The (01-11) surface of Ba3SrNb2O9 [P-3m1] (ending in half a plane of BaO over Ba) was studied in DFT-r2SCAN, where its outer atoms move out from slab middle (Ba) equals -0.33 Å and its outer atoms move out from slab middle (O) equals -0.23 Å.
Within DFT-HSE06, the (10-10) facet of trigonal NbO6SrV [P3] (terminated by half a layer of SrO2 over V, from the bulk band edges) is found to have an electron affinity of 3.3 eV.
Within DFT-r2SCAN, the (001) facet of monoclinic Co2La4Sn5 [C2/m] (terminated by Sn over 2 La) is found to have a work function of 4.2 eV.
Within HSE06 on a learned potential's paths, P migration by the vacancy mechanism in KZnP [P63/mmc] (charge: -3, path: the easiest) is found to have a migration barrier of 1.78 eV.
Within DFT-r2SCAN, a random substitutional alloy of Mn0.75Sc0.25Pd [P4/mmm] is found to have a mean nearest neighbour distances (Mn–Mn) of 2.88 Å, a mean nearest neighbour distances (Mn–Sc) of 2.97 Å, a mean nearest neighbour distances (Mn–Pd) of 2.75 Å, a mean nearest neighbour distances (Sc–Sc) of 3.11 Å and a mean nearest neighbour distances (Sc–Pd) of 2.76 Å.
Within r2SCAN with HSE06 band edges, Mg substituting for Cu in triclinic Ag3Cu3P2S8 [P1] (site 1a at 0.49 0.84 0.25, in the growth that favours it most) (remark: further charges may be stable) is found to have a formation energy with Fermi level at valence band top (charge +1) of -0.06 eV, a formation energy with Fermi level at valence band top (charge 0) of 2.02 eV and a formation energy with Fermi level at valence band top (charge -1) of 4.02 eV.
F migration by the vacancy mechanism in KF (rock-salt, charge +1) was studied in CCSD(T) embedded in RPA+, where its migration barrier (one hop, over the shortest distance, 3.76 Å) equals 0.73 eV.
The (100) surface of Sc6AsS4 [Cmcm] (ending in Sc6AsS4 over Sc6AsS4) was studied in DFT-r2SCAN, where its surface energy equals 1.3 J/m².
The (012) surface of La3CuO6 [P2/m] (ending in O over O and LaO) was studied in DFT-r2SCAN, where its outer atoms move out from slab middle (O) equals -0.33 Å.
The (31-1) facet of monoclinic IrO6PdSr2 [C2/m] (terminated by O over O, O and Sr2PdIr, from the bulk band edges) was studied in DFT-r2SCAN, where its ionization potential equals 5.2 eV.
Within DD-RSH-CAM, interstitial H in Mg2SeS [R-3m] is found to have a transition level above valence band (+1/-1) of 2.44 eV and a transition level below conduction band (+1/-1) of 0.97 eV.
The (001) facet of triclinic Al2Co3Si3 [P-1] (terminated by half a layer of Si over Co and Si and, on the other side, terminated by half a layer of Si over Al) was studied in DFT-r2SCAN, where its mean surface energy equals 1.65 J/m² and its mean tensile surface stress averaged over directions equals 2.6 N/m.
The (011) surface of orthorhombic PtSi [Pnma] (ending in Si over Pt) was studied in DFT-r2SCAN, where its work function equals 5.0 eV. In experiments on PtSi (Pnma), the work function is 5.4 eV (300 K).
A small hole polaron in orthorhombic Ba5SSe4 [Immm] was studied in r2SCAN+rVV10 (remark: no self-trapped carrier was found), where its trapping energy equals 0.00 eV.
Si substituting for vanadium in beta-magnesium pyrovanadate (site 2i at 0.36 0.29 0.86) was studied in r2SCAN with HSE06 band edges, where its unpaired electrons (charge +2) equals 1, its unpaired electrons (charge +1) equals 0.00, its unpaired electrons (charge 0) equals 1 and its unpaired electrons (charge -1) equals 0.00.
The (001) surface of Li2Sm2Ge3 [Cmcm] (ending in LiGe over Sm2Ge) was studied in DFT-r2SCAN, where its work function equals 3.6 eV.